Relaxed structures from a DFT study of Ge on Si's site near the interface of SiO2 on Si3N4

They can include metastable forms and reference structures, such as a clean host or a free molecule. Learned potentials proposed many of the starting structures, and made any amorphous part.

A periodic cell (GeH11N81O75Si96, charge -1, net moment 1 μB), relaxed in r2SCAN:
264
Lattice="11.3 0 0 0 11.3 0 0.0291 0.0511 25.4063" pbc="T T T"
O 6.324 10.159 0.122
Si 6.892 8.638 0.235
N 1.826 6.534 0.345
Si 3.232 9.754 0.291
O 10.521 10.604 0.313
O 9.022 5.911 0.355
N 10.734 7.882 0.418
Si 9.649 2.252 0.675
O 4.985 5.928 0.754
N 4.213 8.392 0.797
O 11.112 2.937 0.897
N 1.69 9.302 0.861
Si 1.166 1.985 1.035
Si 6.127 4.817 1.073
N 3.802 11.166 1.068
N 8.331 3.111 1.278
Si 3.496 3.808 1.267
Si 5.533 10.932 1.267
Si 10.033 6.626 1.4
N 6.29 1.06 1.599
O 2.574 2.519 1.62
N 5.103 3.525 1.711
N 9.277 0.873 1.823
N 6.646 7.973 1.816
Si 1.553 6.143 1.95
Si 10.633 11.13 1.885
N 11.232 5.513 1.976
Si 7.796 1.613 2.069
N 0.688 0.881 2.216
N 2.732 4.948 2.277
N 7.123 5.297 2.413
Si 5.053 8.435 2.365
Si 1.327 9.205 2.564
Si 5.538 2.174 2.713
Si 8.06 3.911 2.789
N 10.999 9.768 2.842
N 5.232 10.075 2.783
Si 7.417 6.936 2.945
N 9.174 7.112 2.888
Si 3.779 11.036 2.869
H 10.29 9.051 2.955
N 1.505 7.552 3.056
N 7.095 2.568 3.399
Si 11.01 4.619 3.434
H 3.634 6.926 3.474
N 2.408 10.196 3.489
N 4.327 1.279 3.608
N 0.91 3.428 3.712
N 9.519 3.854 3.715
N 4.435 7.503 3.678
Si 0.73 1.7 3.829
Si 2.419 4.243 3.812
H 9.742 1.859 4.108
N 10.492 1.284 4.456
Si 9.687 6.716 4.53
N 11.194 5.996 4.618
N 6.857 7.384 4.57
N 2.456 5.675 4.688
Si 1.375 6.922 4.71
N 1.988 1.147 4.887
N 3.468 3.53 4.958
Si 3.553 1.869 5.092
N 8.466 5.548 5.105
Si 1.924 10.719 5.089
H 7.449 2.448 5.211
Si 5.273 7.217 5.155
Si 9.066 4.013 5.447
N 0.363 10.407 5.659
Si 10.321 0.31 5.798
N 9.3 7.773 5.838
N 8.118 2.691 5.95
Si 3.336 4.992 5.935
Si 7.817 6.844 5.918
N 4.897 5.669 6.003
N 1.884 7.696 6.191
N 3.119 10.136 6.196
H 5.611 10.702 6.257
N 8.963 10.668 6.274
H 10.904 4.973 6.368
N 5.101 8.282 6.547
N 4.226 1.532 6.647
N 10.218 4.277 6.636
Si 3.387 8.525 6.787
Si 9.339 9.072 6.897
Si 4.364 11.117 6.894
N 10.779 0.835 7.332
N 2.3 5.159 7.338
Si 5.829 5.262 7.418
N 7.033 6.552 7.389
Si 0.402 10.628 7.375
Si 7.524 2.468 7.548
N 6.117 3.539 7.61
Si 1.851 6.782 7.724
N 7.739 9.149 7.75
Si 8.046 10.887 7.764
N 6.853 0.845 7.881
Si 6.362 8.136 7.86
N 10.805 9.269 7.934
N 1.677 0.181 8.138
Si 4.724 2.549 8.057
N 0.639 3.125 8.238
Si 10.303 3.754 8.229
N 3.196 7.672 8.301
Si 0.573 1.462 8.464
N 8.975 2.683 8.509
Si 1.997 4.042 8.607
N 4.304 10.79 8.601
N 4.936 5.534 8.833
N 3.327 3.098 8.858
N 0.604 6.942 8.918
Si 5.706 0.35 9.189
N 8.922 11.154 9.216
Si 0.286 8.602 9.298
Si 4.318 7 9.433
Si 2.68 10.932 9.403
N 5.636 8.133 9.463
Si 9.454 1.458 9.648
N 5.178 1.858 9.646
N 10.246 4.844 9.553
H 5.277 4.951 9.589
N 1.742 9.519 9.858
N 11.136 1.302 10.026
N 1.728 4.826 10.129
H 9.418 4.759 10.126
Si 0.262 5.73 10.175
N 6.476 10.634 10.287
Si 3.642 2.248 10.381
N 2.619 0.894 10.586
Si 8.055 11.172 10.686
Si 5.851 9.139 10.842
N 10.914 8.703 10.872
N 8.4 1.572 10.986
N 3.864 6.486 11.02
H 8.802 7.071 10.993
Si 2.93 5 11.328
Si 0.738 1.079 11.514
Si 1.172 9.275 11.462
N 3.686 3.462 11.679
Si 9.976 7.555 11.733
N 11.162 6.253 11.803
O 7.001 8.727 11.946
N 4.438 9.177 11.9
Si 3.738 7.637 12.299
N 0.93 10.729 12.273
N 8.64 10.76 12.264
N 2.021 8.027 12.399
Si 8.977 1.185 12.54
N 10.6 1.625 12.689
O 2.223 5.413 12.749
Si 1.14 6.616 12.906
O 5.59 4.705 12.957
Si 7.376 9.938 13.01
N 6.023 11.055 13.047
Si 4.471 3.527 13.255
N 9.596 8.159 13.297
Si 4.546 10.241 13.316
H 10.138 9 13.481
O 5.291 2.21 13.648
O 3.219 11.131 13.578
O 7.916 1.659 13.706
N 4.636 7.038 13.743
Si 1.635 10.79 13.805
Si 5.986 5.946 13.915
O 7.442 6.728 13.895
Si 6.411 1.131 13.989
Si 0.032 1.925 14.149
O 1.109 3.13 14.232
O 0.796 6.872 14.488
Si 8.397 7.933 14.498
O 3.538 3.772 14.615
O 0.849 0.6 14.654
O 1.437 9.45 14.682
N 7.529 9.421 14.655
N 4.802 9.527 14.9
Si 4.471 7.902 15.23
O 10.23 2.253 15.282
O 6.164 5.162 15.341
Si 2.192 3.304 15.423
Si 1.476 8.028 15.424
O 6.321 0.501 15.503
Si 6.239 10.158 15.636
O 2.994 7.622 15.803
O 9.109 7.746 15.942
O 2.393 1.883 16.251
O 5.569 7.396 16.346
O 1.502 4.363 16.507
Si 6.29 5.979 16.723
O 10.448 5.749 16.842
Si 10.228 2.002 16.856
O 0.778 8.218 16.87
O 8.729 1.547 17.189
Si 9.272 6.785 17.226
O 0.057 0.943 17.302
O 7.782 6.125 17.349
O 6.134 9.927 17.256
Si 1.665 0.885 17.358
Si 0.183 4.659 17.442
O 1.955 10.558 17.467
O 10.586 3.342 17.668
O 5.445 5.14 17.779
Si 1.198 9.235 18.073
O 4.661 2.772 18.343
Si 7.94 1.78 18.561
O 7.244 3.245 18.612
O 9.649 7.511 18.647
Si 5.813 10.747 18.619
O 6.808 0.685 18.724
O 2.241 1.546 18.733
Si 5.763 3.895 18.739
O 11.084 9.703 18.725
O 4.357 0.139 18.768
O 0.567 5.162 18.923
Si 3.808 1.628 19.114
O 2.063 8.368 19.179
Si 9.97 8.846 19.529
O 9.018 1.491 19.724
O 8.554 9.586 19.762
O 6.017 9.815 19.941
O 5.667 4.565 20.204
O 3.818 6.552 20.234
Si 0.722 4.973 20.516
Si 2.485 7.466 20.479
O 3.924 2.12 20.653
O 1.826 3.802 20.704
Si 7.362 9.824 20.849
O 1.312 6.431 20.983
O 10.598 8.745 21.04
Si 4.808 5.59 21.11
Si 8.934 0.979 21.252
O 10.645 4.517 21.307
Si 3.108 3.224 21.502
O 7.641 11.302 21.509
O 10.217 0.061 21.603
O 2.871 8.482 21.694
O 8.904 2.399 22.044
O 3.935 4.538 22.009
O 5.81 6.493 21.979
O 7.288 8.675 21.989
Si 10.831 9.961 22.121
O 1.109 10.28 22.355
Si 10.026 3.507 22.462
O 2.625 2.391 22.776
Si 6.83 7.375 22.867
Si 2.189 9.227 22.945
O 11.239 2.56 22.951
O 8.115 6.458 23.262
O 10.13 9.464 23.487
Si 1.357 2.817 23.651
O 9.351 4.295 23.715
O 1.315 4.495 23.718
O 1.28 8.16 23.773
O 3.747 6.642 23.912
O 3.225 9.85 24.041
Si 8.351 5.349 24.437
N 6.15 7.792 24.384
Ge 2.53 5.495 24.487
H 9.535 1.8 24.719
O 1.474 1.765 24.88
O 6.929 4.771 25.012
O 3.429 4.126 25.095
Si 4.726 7.197 25.114
Si 9.976 9.284 25.081
Si 1.085 8.029 25.372
O 8.463 8.901 25.358

A periodic cell (GeH11N81O75Si96, charge +2), relaxed in r2SCAN:
264
Lattice="11.3 0 0 0 11.3 0 0.0291 0.0511 25.4063" pbc="T T T"
O 8.443 8.859 0
O 6.316 10.147 0.123
Si 6.897 8.632 0.227
N 1.83 6.525 0.335
Si 3.222 9.741 0.279
O 10.536 10.596 0.305
O 9.009 5.893 0.37
N 10.733 7.879 0.422
Si 9.653 2.239 0.647
O 4.98 5.934 0.768
N 4.21 8.383 0.796
O 11.099 2.937 0.92
N 1.688 9.288 0.867
Si 1.16 1.989 1.029
Si 6.111 4.808 1.053
N 3.79 11.15 1.084
N 8.319 3.079 1.244
Si 3.49 3.803 1.264
Si 5.522 10.919 1.257
Si 10.035 6.618 1.38
N 6.271 1.044 1.601
O 2.56 2.522 1.642
N 5.095 3.518 1.72
N 9.28 0.861 1.834
N 6.646 7.973 1.831
Si 1.561 6.14 1.933
Si 10.639 11.115 1.862
Si 7.786 1.587 2.039
N 11.235 5.521 1.98
N 0.678 0.884 2.224
N 2.737 4.95 2.288
N 7.115 5.276 2.41
Si 5.042 8.415 2.351
Si 1.323 9.196 2.558
Si 5.533 2.167 2.709
Si 8.049 3.882 2.734
N 5.211 10.058 2.783
Si 7.419 6.908 2.911
N 9.168 7.079 2.913
H 10.287 9.044 2.918
N 10.996 9.767 2.852
Si 3.767 11.032 2.874
N 1.51 7.547 3.059
N 7.102 2.548 3.385
Si 11.003 4.629 3.419
H 3.665 6.87 3.45
N 2.399 10.188 3.502
N 4.321 1.269 3.626
N 0.894 3.44 3.732
N 9.491 3.89 3.691
N 4.443 7.472 3.679
Si 0.716 1.71 3.816
Si 2.413 4.243 3.808
H 9.698 1.572 3.863
N 10.468 1.334 4.467
Si 9.703 6.738 4.544
N 11.195 5.998 4.64
N 6.871 7.252 4.599
N 2.454 5.671 4.702
Si 1.378 6.922 4.694
N 1.959 1.149 4.903
N 3.447 3.52 4.977
Si 3.535 1.857 5.093
Si 5.256 7.146 5.148
Si 1.902 10.721 5.077
H 7.406 2.417 5.18
N 8.551 5.53 5.266
Si 9.062 3.912 5.391
N 0.339 10.399 5.662
Si 10.293 0.304 5.758
N 8.052 2.67 5.942
Si 3.309 4.97 5.944
N 9.28 7.795 5.853
N 4.875 5.647 6.035
Si 7.829 6.84 5.984
N 1.871 7.7 6.192
N 3.087 10.147 6.224
H 10.939 4.89 6.275
N 8.929 10.69 6.274
H 5.562 10.637 6.437
N 5.077 8.232 6.545
N 10.241 4.216 6.588
N 4.192 1.528 6.675
Si 3.355 8.53 6.771
Si 9.313 9.1 6.905
Si 4.291 11.13 6.973
N 10.76 0.866 7.279
N 2.273 5.17 7.352
N 7.014 6.548 7.434
Si 0.381 10.643 7.362
Si 7.459 2.481 7.539
Si 5.799 5.26 7.458
N 6.062 3.537 7.646
Si 1.827 6.8 7.722
N 7.711 9.163 7.75
Si 7.989 10.903 7.754
N 6.803 0.866 7.921
Si 6.353 8.132 7.892
N 10.768 9.308 7.953
N 1.639 0.214 8.149
Si 4.667 2.544 8.086
Si 10.227 3.816 8.242
N 0.559 3.18 8.261
N 3.18 7.698 8.309
Si 0.53 1.494 8.401
N 8.919 2.731 8.492
Si 1.963 4.083 8.63
N 4.22 10.842 8.697
N 3.248 3.078 8.87
N 4.893 5.542 8.858
N 0.59 6.963 8.921
Si 5.663 0.372 9.249
N 8.889 11.193 9.192
Si 0.245 8.615 9.302
Si 2.605 10.976 9.443
N 10.196 4.909 9.546
Si 4.301 7.019 9.46
N 5.62 8.15 9.476
Si 9.395 1.5 9.608
H 5.239 4.972 9.624
N 5.092 1.864 9.704
N 1.708 9.541 9.861
N 11.092 1.304 9.961
H 9.339 4.909 10.084
N 1.692 4.832 10.156
Si 0.239 5.762 10.196
N 6.48 10.647 10.289
Si 3.566 2.305 10.429
N 2.409 1.001 10.669
Si 8.056 11.19 10.697
N 10.907 8.695 10.886
Si 5.869 9.148 10.866
N 8.432 1.598 10.994
N 3.843 6.5 11.036
H 8.787 7.076 11.025
Si 0.646 0.878 11.392
Si 2.913 5.022 11.363
Si 1.18 9.214 11.475
N 3.664 3.485 11.709
N 11.154 6.268 11.821
Si 9.955 7.56 11.773
O 7.053 8.752 11.932
N 4.461 9.186 11.909
N 8.71 10.77 12.241
Si 3.763 7.647 12.332
N 0.954 10.686 12.267
N 2.029 8.009 12.393
Si 9.081 1.187 12.514
N 10.786 1.617 12.594
O 2.205 5.409 12.778
O 5.598 4.752 12.928
Si 1.135 6.616 12.942
Si 7.441 9.945 13.021
N 6.091 11.072 13.028
Si 4.529 3.547 13.271
N 9.606 8.174 13.325
Si 4.61 10.26 13.325
O 3.257 11.141 13.518
O 5.406 2.245 13.581
H 10.207 8.959 13.559
O 8.039 1.647 13.688
N 4.65 7.062 13.752
Si 1.698 10.756 13.812
Si 6.008 5.966 13.924
O 7.453 6.761 13.892
Si 6.503 1.153 13.971
Si 0.116 1.908 14.148
O 1.212 3.082 14.181
O 0.814 6.887 14.511
Si 8.411 7.942 14.539
O 0.893 0.565 14.621
O 3.603 3.753 14.623
O 1.514 9.419 14.662
N 7.565 9.446 14.662
N 4.845 9.552 14.898
O 10.257 2.21 15.205
O 6.184 5.163 15.329
Si 4.509 7.923 15.255
Si 2.25 3.289 15.433
O 6.38 0.533 15.477
Si 1.515 8.021 15.466
Si 6.28 10.193 15.654
O 3.037 7.625 15.828
O 9.131 7.765 15.965
O 2.421 1.86 16.235
O 5.634 7.406 16.325
O 1.527 4.359 16.463
Si 6.329 5.972 16.726
Si 10.235 1.997 16.808
O 10.505 5.781 16.824
O 0.795 8.24 16.879
O 8.736 1.56 17.147
O 0.076 0.952 17.249
Si 9.31 6.783 17.241
O 7.827 6.103 17.327
O 6.144 9.951 17.253
Si 1.682 0.889 17.373
Si 0.212 4.662 17.418
O 1.967 10.565 17.474
O 10.589 3.356 17.572
O 5.465 5.15 17.772
Si 1.208 9.25 18.1
O 4.666 2.788 18.337
Si 7.957 1.791 18.537
O 7.259 3.254 18.587
Si 5.819 10.767 18.629
O 6.823 0.698 18.701
O 2.248 1.572 18.731
Si 5.777 3.901 18.737
O 9.678 7.502 18.659
O 11.088 9.713 18.731
O 4.363 0.156 18.759
O 0.592 5.117 18.91
Si 3.819 1.644 19.118
O 2.076 8.374 19.184
Si 9.978 8.846 19.537
O 9.04 1.493 19.693
O 8.556 9.572 19.761
O 6.021 9.824 19.937
O 5.678 4.566 20.202
O 3.829 6.551 20.237
Si 0.733 4.962 20.511
Si 2.494 7.461 20.478
O 3.939 2.123 20.657
O 1.832 3.794 20.723
Si 7.366 9.83 20.845
O 1.314 6.426 20.965
O 10.611 8.748 21.045
Si 4.817 5.587 21.109
Si 8.939 0.987 21.226
O 10.653 4.518 21.304
Si 3.123 3.222 21.509
O 7.647 11.312 21.488
O 10.219 0.07 21.597
O 2.871 8.478 21.698
O 8.903 2.406 22.02
O 3.945 4.54 22.019
O 5.817 6.488 21.987
O 7.286 8.688 21.999
Si 10.829 9.972 22.114
Si 10.025 3.506 22.446
O 1.104 10.291 22.37
O 2.639 2.388 22.788
Si 6.84 7.377 22.854
Si 2.184 9.231 22.934
O 11.23 2.553 22.955
O 8.126 6.468 23.274
O 10.117 9.464 23.48
Si 1.353 2.806 23.635
O 9.351 4.281 23.72
O 1.306 4.484 23.728
O 1.276 8.162 23.771
O 3.749 6.638 23.908
O 3.221 9.845 24.045
Si 8.351 5.34 24.424
N 6.161 7.78 24.391
Ge 2.533 5.484 24.46
H 9.559 1.757 24.703
O 1.466 1.766 24.885
O 6.926 4.767 25.012
O 3.434 4.127 25.1
Si 4.73 7.187 25.1
Si 9.976 9.28 25.064
Si 1.084 8.016 25.359

A periodic cell (GeH11N81O75Si96, charge -1, net moment 1 μB), relaxed in r2SCAN:
264
Lattice="11.3 0 0 0 11.3 0 0.0291 0.0511 25.4063" pbc="T T T"
O 8.459 8.897 0.008
O 6.343 10.191 0.145
O 9.037 5.898 0.349
N 1.855 6.551 0.298
Si 6.916 8.67 0.26
Si 3.227 9.775 0.296
O 10.537 10.621 0.347
N 10.741 7.895 0.425
Si 9.619 2.209 0.686
O 5.031 6.021 0.802
N 4.24 8.448 0.809
O 11.069 2.872 0.95
N 1.692 9.315 0.873
Si 1.129 1.925 0.994
Si 3.47 3.863 1.113
Si 6.106 4.848 1.055
N 3.79 11.187 1.082
N 8.312 3.087 1.276
Si 5.521 10.947 1.276
O 2.547 2.551 1.41
Si 10.047 6.625 1.382
N 6.261 1.084 1.601
N 5.067 3.554 1.662
N 9.248 0.846 1.869
Si 1.571 6.133 1.877
N 6.668 8.023 1.852
Si 10.63 11.124 1.917
N 11.241 5.513 1.96
Si 7.768 1.608 2.089
N 2.74 4.939 2.242
N 0.7 0.87 2.253
N 7.124 5.305 2.403
Si 5.062 8.467 2.367
Si 1.329 9.196 2.562
Si 5.498 2.222 2.674
Si 8.048 3.914 2.765
N 5.226 10.106 2.81
Si 7.422 6.941 2.933
N 9.181 7.099 2.89
H 10.296 9.03 2.938
N 11 9.759 2.874
Si 3.765 11.05 2.866
N 1.509 7.543 3.042
N 7.057 2.595 3.399
Si 11.02 4.607 3.397
H 3.633 6.953 3.451
N 2.406 10.191 3.508
N 4.286 1.313 3.592
N 0.931 3.426 3.7
N 9.519 3.85 3.695
N 4.434 7.522 3.679
Si 0.734 1.706 3.825
Si 2.445 4.248 3.767
H 9.73 1.802 4.035
N 10.492 1.31 4.472
Si 9.691 6.698 4.52
N 11.197 5.978 4.618
N 6.858 7.367 4.581
N 2.465 5.67 4.671
Si 1.374 6.908 4.672
N 1.971 1.145 4.923
N 3.466 3.529 4.959
Si 3.538 1.87 5.085
N 8.476 5.532 5.12
Si 5.269 7.21 5.139
Si 1.912 10.716 5.085
H 7.414 2.471 5.182
Si 9.068 3.989 5.414
N 0.347 10.401 5.669
Si 10.305 0.304 5.774
N 9.298 7.758 5.845
N 8.081 2.693 5.937
Si 3.326 4.983 5.917
Si 7.816 6.822 5.915
N 4.885 5.666 6.01
N 1.88 7.68 6.183
N 3.087 10.134 6.234
H 10.934 4.905 6.31
N 8.942 10.67 6.267
H 5.571 10.672 6.402
N 5.088 8.269 6.549
N 10.233 4.232 6.606
N 4.194 1.53 6.672
Si 3.374 8.51 6.775
Si 9.317 9.067 6.88
Si 4.298 11.124 6.953
N 10.754 0.838 7.317
N 2.293 5.153 7.341
Si 5.81 5.262 7.416
N 7.028 6.539 7.396
Si 0.382 10.627 7.37
Si 7.491 2.477 7.527
N 6.085 3.533 7.638
Si 1.844 6.779 7.71
N 7.72 9.148 7.744
Si 8.006 10.882 7.741
Si 6.35 8.123 7.841
N 6.822 0.856 7.911
N 10.782 9.277 7.948
N 1.654 0.192 8.149
Si 4.697 2.54 8.073
Si 10.281 3.773 8.211
N 0.615 3.139 8.273
N 3.18 7.675 8.309
Si 0.554 1.478 8.408
N 8.947 2.703 8.493
Si 1.984 4.054 8.61
N 4.241 10.834 8.687
N 4.918 5.53 8.838
N 3.291 3.08 8.878
N 0.605 6.94 8.929
Si 5.687 0.361 9.226
N 8.899 11.157 9.188
Si 0.261 8.592 9.293
Si 4.31 7.004 9.427
Si 2.622 10.95 9.431
N 5.633 8.134 9.458
Si 9.423 1.457 9.584
N 10.243 4.843 9.558
H 5.295 4.973 9.597
N 5.122 1.85 9.704
N 1.718 9.53 9.87
N 11.107 1.261 9.974
H 9.372 4.853 10.069
N 1.727 4.82 10.15
Si 0.263 5.726 10.184
N 6.486 10.638 10.297
Si 3.591 2.283 10.41
N 2.439 0.977 10.671
Si 8.072 11.168 10.675
Si 5.881 9.127 10.835
N 10.917 8.673 10.886
N 8.456 1.57 10.984
N 3.877 6.482 11.027
H 8.806 7.038 11.037
Si 2.94 5.008 11.342
Si 0.669 0.852 11.373
Si 1.188 9.2 11.463
N 3.682 3.463 11.712
N 11.177 6.235 11.826
Si 9.986 7.528 11.762
O 7.052 8.729 11.93
N 4.478 9.166 11.906
N 8.717 10.744 12.237
Si 3.776 7.626 12.311
N 0.96 10.664 12.279
N 2.047 7.997 12.4
Si 9.095 1.159 12.496
N 10.797 1.585 12.603
O 2.241 5.397 12.773
O 5.619 4.723 12.942
Si 1.16 6.596 12.928
Si 7.447 9.925 13.005
N 6.098 11.053 13.034
Si 4.533 3.524 13.26
N 9.624 8.146 13.323
Si 4.618 10.235 13.309
H 10.194 8.963 13.521
O 3.273 11.122 13.525
O 5.415 2.228 13.601
O 8.052 1.624 13.681
N 4.666 7.039 13.752
Si 1.711 10.735 13.803
Si 6.019 5.948 13.923
O 7.47 6.734 13.9
Si 6.517 1.132 13.962
Si 0.127 1.877 14.142
O 1.208 3.069 14.2
O 0.839 6.862 14.509
Si 8.425 7.927 14.529
O 0.927 0.552 14.632
O 3.61 3.727 14.629
O 1.53 9.409 14.678
N 7.576 9.428 14.657
N 4.85 9.532 14.892
O 10.269 2.174 15.206
Si 4.522 7.904 15.244
O 6.201 5.148 15.335
Si 2.254 3.276 15.438
O 6.396 0.516 15.476
Si 1.533 8.001 15.458
Si 6.281 10.176 15.64
O 3.053 7.605 15.83
O 9.129 7.741 15.97
O 2.424 1.858 16.265
O 5.638 7.387 16.333
O 1.534 4.351 16.472
Si 6.33 5.954 16.731
Si 10.238 1.977 16.805
O 10.51 5.77 16.854
O 0.816 8.221 16.878
O 8.731 1.561 17.136
O 6.117 9.947 17.247
O 0.075 0.934 17.264
O 7.826 6.089 17.348
Si 9.31 6.774 17.255
Si 1.684 0.876 17.391
Si 0.221 4.644 17.433
O 1.974 10.554 17.486
O 10.591 3.341 17.56
O 5.457 5.119 17.764
Si 1.227 9.224 18.106
O 4.641 2.788 18.439
Si 7.948 1.782 18.527
O 7.244 3.242 18.588
Si 5.808 10.759 18.63
O 6.811 0.691 18.672
O 9.68 7.494 18.672
O 11.105 9.683 18.738
O 4.357 0.155 18.807
O 2.231 1.555 18.76
Si 5.77 3.904 18.775
O 0.606 5.059 18.93
Si 3.79 1.632 19.199
O 2.108 8.355 19.178
Si 9.987 8.838 19.56
O 9.035 1.472 19.67
O 8.56 9.567 19.749
O 6.031 9.808 19.925
O 5.715 4.608 20.214
O 3.814 6.528 20.304
Si 0.732 4.961 20.544
Si 2.491 7.465 20.514
O 3.867 2.071 20.748
O 1.851 3.826 20.798
Si 7.372 9.815 20.846
O 1.271 6.455 20.937
O 10.605 8.753 21.067
Si 8.929 0.986 21.215
Si 4.835 5.583 21.17
O 10.651 4.52 21.323
O 7.631 11.313 21.461
O 10.2 0.059 21.564
Si 3.099 3.206 21.623
O 2.845 8.515 21.696
O 8.863 2.417 21.976
O 4.019 4.479 22.047
O 5.849 6.501 22
O 7.304 8.681 21.993
Si 10.835 9.988 22.139
O 1.111 10.325 22.341
Si 10.019 3.477 22.454
O 11.202 2.449 22.837
O 2.575 2.416 22.902
Si 6.856 7.387 22.903
Si 2.182 9.265 22.96
O 8.148 6.461 23.264
O 10.114 9.525 23.503
Si 1.222 2.663 23.745
O 9.329 4.253 23.704
O 1.226 8.246 23.778
O 3.796 6.81 23.9
O 3.215 9.898 24.049
Ge 2.411 5.526 24.229
O 1.071 4.167 24.293
Si 8.359 5.337 24.431
N 6.209 7.815 24.42
H 9.5 1.748 24.733
O 1.266 1.476 24.871
O 3.536 4.322 24.989
O 6.931 4.781 25.009
Si 4.731 7.239 25.113
Si 9.995 9.307 25.1
Si 1.101 8.029 25.374
